Ag2 Ge1 S3 in Cc by r2SCAN => strongest infrared line 413 cm-1, strongest infrared line's intensity 295 km/mol, total infrared intensity 1480 km/mol, highest polar longitudinal frequency 434 cm-1
Ag2 Cd1 S3 Se1 Si1 in Cm by r2SCAN => percent change of axes for 1 percent of volume (a) 0.29, percent change of axes for 1 percent of volume (b) 0.37, percent change of axes for 1 percent of volume (c) 0.35
Ag1 Hf2 O12 P3 in R3̄c by r2SCAN => electronic permittivity 2.94, ionic permittivity 9.13, refractive index 1.72, birefringence 0.036, reflectance below the gap 0.069, electronic polarisability 24.0 Å³ per formula unit
Er1 Na1 P2 S6 in P1̄ by r2SCAN (remark: without LO-TO splitting) => highest zone-center phonon frequency 624 cm⁻¹
zinc gallium aluminum telluride (ZnGaAlTe₄) in I4̄, holes by r2SCAN + spin-orbit coupling => Seebeck coefficient at 600 K (doping 1e+18 per cm³) 581 μV/K, Seebeck coefficient at 600 K (doping 1e+19 per cm³) 384 μV/K, Seebeck coefficient at 600 K (doping 1e+20 per cm³) 198 μV/K, Seebeck coefficient at 600 K (doping 1e+21 per cm³) 73 μV/K
Ag1 Po2 Sc1 in P3̄m1, at a temperature of 300 K by r2SCAN+rVV10 => lattice thermal conductivity within one 100 nm grain (a) 0.83 W/(m K), lattice thermal conductivity within one 100 nm grain (b) 0.83 W/(m K), lattice thermal conductivity within one 100 nm grain (c) 0.87 W/(m K)
Pb2HgO2Cl2 in C2/m by r2SCAN+rVV10 => highest phonon frequency 605 cm-1, highest longitudinal phonon frequency at gamma 603 cm-1, mean phonon frequency 177 cm-1, Debye temperature of the mean phonon frequency 339 K, widest phonon gap 87 cm-1, zero point energy 32.9 meV/atom
potassium gold selenide (KAuSe) in Cmcm, mobile electrons by HSE06 + spin-orbit coupling => highest power factor over relaxation time (300 K) 4.7 ×10¹⁰ W/(m K² s), highest power factor over relaxation time (600 K) 21 ×10¹⁰ W/(m K² s), highest power factor over relaxation time (900 K) 46 ×10¹⁰ W/(m K² s)
sodium calcium indium phosphide (Na₃Ca₃InP₄) in P6₃mc by r2SCAN => isochoric specific heat at 298 K 0.599 J/(g K)
strontium orthostannate in P4₂/ncm by r2SCAN => vibrational free energy (50 K) 53 meV/atom, vibrational free energy (100 K) 51 meV/atom, vibrational free energy (200 K) 38 meV/atom, vibrational free energy (298 K) 17 meV/atom, vibrational free energy (600 K) -87 meV/atom, vibrational free energy (1000 K) -282 meV/atom
AlVO4 in P-1, at 600 K by r2SCAN => median free path (heat carriers) 28 nm, median speed (heat carriers) 3.9 km/s, median lifetime (heat carriers) 5.9 ps
thallium scandium molybdenum oxide (TlScMo₂O₈) in P3̄m1, holes by r2SCAN + spin-orbit coupling => Seebeck coefficient at 900 K (doping 1e+18 per cm³) 810 μV/K, Seebeck coefficient at 900 K (doping 1e+19 per cm³) 612 μV/K, Seebeck coefficient at 900 K (doping 1e+20 per cm³) 414 μV/K, Seebeck coefficient at 900 K (doping 1e+21 per cm³) 222 μV/K